Simulation summary

crystal & space group & system & method & remark & result \\
\hline
α-Al2O3 & R-3c, #167 & interstitial O adjacent to interstitial O (O_i–O_i), charge +1, spin 1/2, about C1 symmetry, nucleus: O with 1 O at 1.33 Å and 1 Al at 1.77 Å, part of the defect and with the most spin & PBEsol on HSE06 geometries & - & isotropic hyperfine interaction with the oxygen-17 nucleus -20.6 MHz; b(¹⁷O) in A∥ = a + 2b -82.5 MHz; ¹⁷O C_Q 13.0 MHz; ∫(ρ↑ − ρ↓) dV over the atom's Voronoi cell 0.448 electrons \\
ZnO & - & Co substituting for Zn (Co_Zn), charge +1, spin 2, about Cs symmetry, nucleus: O with 4 Zn at 1.95 to 1.98 Å, 4.96 Å from the atom with the most spin, mean of 3 alike & DD-PBE0 on HSE06 geometries & - & isotropic hyperfine interaction with the oxygen-17 nucleus -0.36 MHz; b(¹⁷O) in A∥ = a + 2b -0.26 MHz; ¹⁷O C_Q -0.38 MHz; ∫(ρ↑ − ρ↓) dV over the atom's Voronoi cell 0.004 electrons \\
baddeleyite (ZrO2) & - & zirconium–oxygen divacancy (v_Zr–v_O), charge -3, spin 1/2, on the O site with 3 Zr at a mean 2.09 Å, about C1 symmetry, nucleus: O with 2 Zr at 1.94 to 1.95 Å, 3.66 Å from the atom with the most spin & DD-PBE0 on HSE06 geometries & - & isotropic hyperfine interaction with the oxygen-17 nucleus -4.98 MHz; b(¹⁷O) in A∥ = a + 2b -1.04 MHz; ¹⁷O C_Q 1.40 MHz; ∫(ρ↑ − ρ↓) dV over the atom's Voronoi cell 0.022 electrons \\
alpha-quartz SiO2 & - & H interstitial adjacent to P substituting for Si (H_i–P_Si), charge -1, spin 1/2, about C1 symmetry, nucleus: O with 1 Si at 1.59 Å and 1 P at 1.72 Å, 1.72 Å from the atom with the most spin & HSE & this charge is never the stable one & isotropic hyperfine interaction with the oxygen-17 nucleus -71.2 MHz; b(¹⁷O) in A∥ = a + 2b -9.76 MHz; ¹⁷O C_Q -5.75 MHz; asymmetry parameter η 0.37; ∫(ρ↑ − ρ↓) dV over the atom's Voronoi cell 0.070 electrons; l = 0 projected spin population in the atom's PAW sphere 0.008 electrons \\